Computed values

HSE gives the v(O)–Ba(Hf) complex in baddeleyite-type HfO2 (remark: the host may rearrange around Ba_Hf–v_O(+2); a lower state of Ba_Hf–v_O(+2) may be missing; shallow levels aren't counted) a highest stable charge of 2 e.

HSE predicts that the C(i)–Sc(Si) complex in 4H-SiC (space group P63mc) (remark: Sc_Si–C_i(+3) can rearrange into a lower defect; Sc_Si–C_i(+3) may not be converged; shallow levels aren't counted) has a highest stable charge of 3 e.

HSE gives the N(O)–N(O) complex in m-ZrO2 (remark: N_O–N_O(+6) may not be converged; shallow levels aren't counted) a highest stable charge of 6 e.

HSE predicts that the H(i)–Mg(Al) complex in θ-Al2O3 (remark: shallow levels aren't counted) has a highest stable charge of 1 e and a lowest stable charge of -2 e.

HSE gives the S(Si)–Al(Si) complex in diamond cubic Si (remark: shallow levels aren't counted) a highest stable charge of 1 e and a lowest stable charge of 0 e.

HSE predicts that a Ga(i) center in wurtzite GaN (remark: shallow levels aren't counted) has a highest stable charge of 3 e and a lowest stable charge of 1 e.

HSE predicts that the Si(Al)–O(N) complex in wurtzite AlN (space group P63mc) (remark: shallow levels aren't counted) has a highest stable charge of 2 e and a lowest stable charge of -1 e.

HSE gives the Ga(i)–C(O) complex in monoclinic Ga2O3 (remark: C_O–Ga_i(+7) may not be converged; shallow levels aren't counted) a highest stable charge of 7 e.

HSE predicts that S on O's site next to interstitial O in α-quartz SiO2 (space group P3221) (remark: S_O–O_i(+2) has rearranged away from the named sites; the host may rearrange around S_O–O_i(+2); shallow levels aren't counted) has a highest stable charge of 2 e.

HSE gives the Al(Hf)–Al(Hf) complex in HfZrO4 (space group Pc) (ordered alloy phase) (remark: the host may rearrange around Al_Hf–Al_Hf(0); shallow levels aren't counted) a highest stable charge of 0 e.

HSE predicts that the v(O)–B(Si) complex in hafnon (HfSiO4) (remark: shallow levels aren't counted) has a highest stable charge of 2 e.